First-principles data

r²SCAN run on Cu2InAlSe2S2 in P1 finished: elastic constant C44 = 41.1 GPa, elastic constant C55 = 41.1 GPa, elastic constant C66 = 38.9 GPa, elastic constant C14 = 0.0 GPa, elastic constant C15 = 0.3 GPa, elastic constant C16 = 0.5 GPa
r²SCAN run on Ta4CoP in I422 finished: elastic constant C11 = 431 GPa, elastic constant C12 = 164 GPa, elastic constant C13 = 147 GPa, elastic constant C33 = 437 GPa, elastic constant C44 = 143 GPa, elastic constant C66 = 148 GPa
r²SCAN run on Pr4O4Se3 in Amm2 finished: elastic constant C11 = 160 GPa, elastic constant C12 = 48.5 GPa, elastic constant C13 = 48.6 GPa, elastic constant C22 = 178 GPa, elastic constant C23 = 60.1 GPa, elastic constant C33 = 124 GPa
r2SCAN+rVV10 run on Y6SiTe5 in C2/m finished: elastic constant C44 = 51.7 GPa, elastic constant C55 = 51.4 GPa, elastic constant C66 = 36.7 GPa, elastic constant C15 = -18.3 GPa, elastic constant C25 = 18.8 GPa, elastic constant C35 = 1.4 GPa
r²SCAN run on Ta2Nb3Mo4 in P-3m1 finished: elastic constant C11 = 310 GPa, elastic constant C12 = 178 GPa, elastic constant C13 = 182 GPa, elastic constant C33 = 312 GPa, elastic constant C44 = 98.6 GPa, elastic constant C14 = -30.3 GPa
r²SCAN run on Sr3CdPtO6 in R-3c finished: elastic constant C11 = 185 GPa, elastic constant C12 = 75.2 GPa, elastic constant C13 = 72.6 GPa, elastic constant C33 = 236 GPa, elastic constant C44 = 59.6 GPa, elastic constant C14 = 5.0 GPa
r²SCAN run on Mg2PdGa2 in C2/m finished: elastic constant C44 = 30.2 GPa, elastic constant C55 = 26.0 GPa, elastic constant C66 = 24.4 GPa, elastic constant C15 = 2.1 GPa, elastic constant C25 = 4.1 GPa, elastic constant C35 = 10.3 GPa
r2SCAN+rVV10 run on C16H14CdN6S4 in P-1 finished: elastic constant C44 = 8.5 GPa, elastic constant C55 = 6.4 GPa, elastic constant C66 = 10.3 GPa, elastic constant C14 = 0.0 GPa, elastic constant C15 = -1.7 GPa, elastic constant C16 = -3.3 GPa
r²SCAN run on Mg3Zn8Ga in R3m finished: elastic constant C11 = 110 GPa, elastic constant C12 = 55.8 GPa, elastic constant C13 = 50.7 GPa, elastic constant C33 = 119 GPa, elastic constant C44 = 16.3 GPa, elastic constant C14 = -7.7 GPa
r2SCAN+rVV10 run on Sr6IrAu in C2/m finished: elastic constant C46 = 0.3 GPa
r²SCAN run on strontium selenate in Cmcm finished: elastic constant C11 = 107 GPa, elastic constant C12 = 22.4 GPa, elastic constant C13 = 10.8 GPa, elastic constant C22 = 121 GPa, elastic constant C23 = 24.0 GPa, elastic constant C33 = 126 GPa
r²SCAN run on CaNbN2 in R-3m finished: elastic constant C11 = 410 GPa, elastic constant C12 = 99.9 GPa, elastic constant C13 = 109 GPa, elastic constant C33 = 398 GPa, elastic constant C44 = 144 GPa, elastic constant C14 = 21.9 GPa
r²SCAN run on BaNi2In5 in Immm finished: elastic constant C11 = 110 GPa, elastic constant C12 = 45.1 GPa, elastic constant C13 = 28.9 GPa, elastic constant C22 = 122 GPa, elastic constant C23 = 47.9 GPa, elastic constant C33 = 90.3 GPa
r²SCAN run on La3Ir4Si4 in Immm finished: elastic constant C11 = 234 GPa, elastic constant C12 = 115 GPa, elastic constant C13 = 119 GPa, elastic constant C22 = 200 GPa, elastic constant C23 = 86.3 GPa, elastic constant C33 = 239 GPa
r²SCAN run on ZrAu9 in C2/m finished: elastic constant C11 = 186 GPa, elastic constant C12 = 147 GPa, elastic constant C13 = 126 GPa, elastic constant C22 = 181 GPa, elastic constant C23 = 137 GPa, elastic constant C33 = 195 GPa
r2SCAN+rVV10 run on CH4NaO7P2Sm in P2_1/c finished: elastic constant C44 = 32.7 GPa, elastic constant C55 = 49.5 GPa, elastic constant C66 = 29.2 GPa, elastic constant C15 = 14.6 GPa, elastic constant C25 = -2.0 GPa, elastic constant C35 = 9.8 GPa
r²SCAN run on Sc2Mn3Si4 in P2_1/c finished: elastic constant C11 = 168 GPa, elastic constant C12 = 42.7 GPa, elastic constant C13 = 34.4 GPa, elastic constant C22 = 170 GPa, elastic constant C23 = 34.9 GPa, elastic constant C33 = 248 GPa
r²SCAN run on La5Cu2Au3Al15 in I4mm finished: elastic constant C11 = 158 GPa, elastic constant C12 = 38.9 GPa, elastic constant C13 = 66.3 GPa, elastic constant C33 = 143 GPa, elastic constant C44 = 65.1 GPa, elastic constant C66 = 56.3 GPa
r²SCAN run on ScZr2Sb in Cmcm finished: elastic constant C44 = 39.4 GPa, elastic constant C55 = 67.5 GPa, elastic constant C66 = 41.3 GPa
r2SCAN+rVV10 run on Y3ScSb4 in Cmmm finished: elastic constant C44 = 28.1 GPa, elastic constant C55 = 70.2 GPa, elastic constant C66 = 28.3 GPa
r²SCAN run on TlSrVO4 in P2_12_12_1 finished: elastic constant C44 = 31.8 GPa, elastic constant C55 = 30.4 GPa, elastic constant C66 = 26.3 GPa
r²SCAN run on RbCuPdSe5 in P2_1/m finished: elastic constant C11 = 47.5 GPa, elastic constant C12 = 21.6 GPa, elastic constant C13 = 17.5 GPa, elastic constant C22 = 76.0 GPa, elastic constant C23 = 9.1 GPa, elastic constant C33 = 32.0 GPa
r²SCAN run on Sc6P3Se2S in C2/m finished: elastic constant C44 = 90.1 GPa, elastic constant C55 = 59.9 GPa, elastic constant C66 = 55.2 GPa, elastic constant C15 = 17.0 GPa, elastic constant C25 = -7.8 GPa, elastic constant C35 = -5.8 GPa
r2SCAN+rVV10 run on C10H8N2Se in P-1 finished: elastic constant C11 = 19.9 GPa, elastic constant C12 = 8.4 GPa, elastic constant C13 = 6.7 GPa, elastic constant C22 = 16.0 GPa, elastic constant C23 = 9.2 GPa, elastic constant C33 = 33.3 GPa